Calculated properties

| Formula | Space group | System | Functional | Valence band maximum below the vacuum level [eV] |
|---|---|---|---|---|
| K4ZnP2 | R-3m | (11-20) slab, 8.5 Å thick film | LAK | 2.91 |